With DFT (r2SCAN), we obtain for monoclinic Y2Rh2Ge (C2/c, #15) a line resistivity at 8 nm linewidth and 300 K (square cross-section, r2SCAN with any spin-orbit coupling correction) of 78.8 μΩ-cm, a τ_Drude (300 K, r2SCAN, SOC-corrected where applicable) of 5.6 fs, a phonon-limited resistivity at 77 K from the Ziman formula (r2SCAN, including any spin-orbit correction) of 18.42 μΩ-cm, an unscreened plasma frequency (r2SCAN, spin-orbit corrected where applicable) of 3.02 eV, a (1/ρ)(dρ/dT) of the phonon-limited resistivity at 300 K in r2SCAN with any SOC correction of 0.348 % per K and a ρ_max/ρ_min over crystal directions of 3.00.
Calculations on Nb2CuSi2 (P4/mbm) (spin-orbit: if heavy) with DFT (r2SCAN) yield a line resistivity at 8 nm linewidth and 300 K (square cross-section, r2SCAN with any spin-orbit coupling correction) of 69.9 μΩ-cm.
With DFT (r2SCAN), we obtain for orthorhombic Sc2GeAs (Cmcm, #63) a line resistivity at 8 nm linewidth and 300 K (square cross-section, r2SCAN with any spin-orbit coupling correction) of 38.0 μΩ-cm, a τ_Drude (300 K, r2SCAN, SOC-corrected where applicable) of 16.7 fs, a phonon-limited resistivity at 77 K from the Ziman formula (r2SCAN, including any spin-orbit correction) of 4.60 μΩ-cm, an unscreened plasma frequency (r2SCAN, spin-orbit corrected where applicable) of 2.92 eV, a (1/ρ)(dρ/dT) of the phonon-limited resistivity at 300 K in r2SCAN with any SOC correction of 0.373 % per K and a ρ_max/ρ_min over directions (r2SCAN, SOC-corrected where applicable) of 2.37.
With DFT (r2SCAN), we obtain for rhombohedral TiNbC2 (R-3m, #166) a line resistivity at 8 nm linewidth and 300 K (square cross-section, r2SCAN with any spin-orbit coupling correction) of 32.7 μΩ-cm, a τ_Drude (300 K, r2SCAN, SOC-corrected where applicable) of 7.4 fs, a phonon-limited resistivity at 77 K from the Ziman formula (r2SCAN, including any spin-orbit correction) of 1.41 μΩ-cm, an unscreened plasma frequency (r2SCAN, spin-orbit corrected where applicable) of 5.92 eV, a (1/ρ)(dρ/dT) of the phonon-limited resistivity at 300 K in r2SCAN with any SOC correction of 0.465 % per K and a ρ_max/ρ_min over crystal directions of 1.06.
With DFT (r2SCAN), we obtain for orthorhombic Zr3GaO (Cmcm, #63) a line resistivity at 8 nm linewidth and 300 K (square cross-section, r2SCAN with any spin-orbit coupling correction) of 28.4 μΩ-cm, a τ_Drude (300 K, r2SCAN, SOC-corrected where applicable) of 10.2 fs, a phonon-limited resistivity at 77 K from the Ziman formula (r2SCAN, including any spin-orbit correction) of 5.68 μΩ-cm, an unscreened plasma frequency (r2SCAN, spin-orbit corrected where applicable) of 3.39 eV, a (1/ρ)(dρ/dT) of the phonon-limited resistivity at 300 K in r2SCAN with any SOC correction of 0.375 % per K and a ρ_max/ρ_min over crystal directions of 6.10.
With DFT (r2SCAN), we obtain for MoRu3 (P-6m2) a line resistivity at 8 nm linewidth and 300 K (square cross-section, r2SCAN with any spin-orbit coupling correction) of 22.0 μΩ-cm, a τ_Drude (300 K, r2SCAN, SOC-corrected where applicable) of 5.5 fs, a phonon-limited resistivity at 77 K from the Ziman formula (r2SCAN, including any spin-orbit correction) of 2.37 μΩ-cm, an unscreened plasma frequency (r2SCAN, spin-orbit corrected where applicable) of 7.09 eV, a (1/ρ)(dρ/dT) of the phonon-limited resistivity at 300 K in r2SCAN with any SOC correction of 0.369 % per K and a ρ_max/ρ_min over directions (r2SCAN, SOC-corrected where applicable) of 1.37.
Calculations on orthorhombic Mg5Ag (Amm2, #38) with DFT (r2SCAN) yield a line resistivity at 8 nm linewidth and 300 K (square cross-section, r2SCAN with any spin-orbit coupling correction) of 18.4 μΩ-cm, a τ_Drude (300 K, r2SCAN, SOC-corrected where applicable) of 22.9 fs, a phonon-limited resistivity at 77 K from the Ziman formula (r2SCAN, including any spin-orbit correction) of 0.78 μΩ-cm, an unscreened plasma frequency (r2SCAN, spin-orbit corrected where applicable) of 6.32 eV, a (1/ρ)(dρ/dT) of the phonon-limited resistivity at 300 K in r2SCAN with any SOC correction of 0.371 % per K and a ρ_max/ρ_min over crystal directions of 1.20.
Calculations on rhombohedral Sc5Ti3N8 (R-3m, #166) with DFT (r2SCAN) yield a line resistivity at 8 nm linewidth and 300 K (square cross-section, r2SCAN with any spin-orbit coupling correction) of 31.9 μΩ-cm, a τ_Drude (300 K, r2SCAN, SOC-corrected where applicable) of 11.2 fs, a phonon-limited resistivity at 77 K from the Ziman formula (r2SCAN, including any spin-orbit correction) of 0.78 μΩ-cm, an unscreened plasma frequency (r2SCAN, spin-orbit corrected where applicable) of 5.25 eV, a (1/ρ)(dρ/dT) of the phonon-limited resistivity at 300 K in r2SCAN with any SOC correction of 0.491 % per K and a ρ_max/ρ_min over directions (r2SCAN, SOC-corrected where applicable) of 1.03.
Calculations on monoclinic Nb6C5 with DFT (r2SCAN) yield a line resistivity at 8 nm linewidth and 300 K (square cross-section, r2SCAN with any spin-orbit coupling correction) of 44.2 μΩ-cm, a τ_Drude (300 K, r2SCAN, SOC-corrected where applicable) of 10.2 fs, a phonon-limited resistivity at 77 K from the Ziman formula (r2SCAN, including any spin-orbit correction) of 2.87 μΩ-cm, an unscreened plasma frequency (r2SCAN, spin-orbit corrected where applicable) of 3.73 eV, a (1/ρ)(dρ/dT) of the phonon-limited resistivity at 300 K in r2SCAN with any SOC correction of 0.455 % per K and a ρ_max/ρ_min over directions (r2SCAN, SOC-corrected where applicable) of 1.52.
Calculations on tetragonal Ag4Zn3 (I4/mmm, #139) with DFT (r2SCAN) yield a line resistivity at 8 nm linewidth and 300 K (square cross-section, r2SCAN with any spin-orbit coupling correction) of 14.2 μΩ-cm, a τ_Drude (300 K, r2SCAN, SOC-corrected where applicable) of 13.1 fs, a phonon-limited resistivity at 77 K from the Ziman formula (r2SCAN, including any spin-orbit correction) of 1.00 μΩ-cm, an unscreened plasma frequency (r2SCAN, spin-orbit corrected where applicable) of 8.66 eV, a (1/ρ)(dρ/dT) of the phonon-limited resistivity at 300 K in r2SCAN with any SOC correction of 0.346 % per K and a ρ_max/ρ_min over directions (r2SCAN, SOC-corrected where applicable) of 1.20.
With DFT (r2SCAN), we obtain for orthorhombic ScZr7 (Immm, #71) a line resistivity at 8 nm linewidth and 300 K (square cross-section, r2SCAN with any spin-orbit coupling correction) of 83.7 μΩ-cm, a τ_Drude (300 K, r2SCAN, SOC-corrected where applicable) of 12.8 fs, a phonon-limited resistivity at 77 K from the Ziman formula (r2SCAN, including any spin-orbit correction) of 10.32 μΩ-cm, an unscreened plasma frequency (r2SCAN, spin-orbit corrected where applicable) of 2.51 eV, a (1/ρ)(dρ/dT) of the phonon-limited resistivity at 300 K in r2SCAN with any SOC correction of 0.355 % per K and a ρ_max/ρ_min over directions (r2SCAN, SOC-corrected where applicable) of 1.26.
With DFT (r2SCAN), we obtain for tetragonal ZrCuSi2 (P4/nmm, #129) (spin-orbit: if heavy) a line resistivity at 8 nm linewidth and 300 K (square cross-section, r2SCAN with any spin-orbit coupling correction) of 36.6 μΩ-cm.